When Mn3HgTe4 in P1 (under uniaxial strain of +1.5% in the [010] direction) is calculated with r2SCAN, the longest Hg bond length in the first coordination shell is 2.850 Å and the average Poisson strain is -0.478 %.
When Ag2HgSnS2Se2 in Fmm2 ((001)-plane biaxial strain: -2.4%) is calculated with r2SCAN, the longest Hg bond length in the first coordination shell is 2.658 Å and the perpendicular strain ε⊥ along the (001) normal is 3.432 %.
When HgZn2SeTe2 in Imm2 (under uniaxial strain of +0.5% in the [010] direction) is calculated with HSE06, the longest Hg bond length in the first coordination shell is 2.803 Å and the average Poisson strain is -0.150 %.
When Zn3HgW2O8 in P1 is calculated with r2SCAN, the longest Hg bond length in the first coordination shell is 2.431 Å.